Simulation summary

Q: What does r2SCAN+D3(BJ) give for Ga₂Te₂S₃ (C2/m, #12) (remark: doubtful)?
A: The hole mass (harmonic mean over directions) is 0.227 m_e and the Poisson's ratio (Hill average) is 0.242.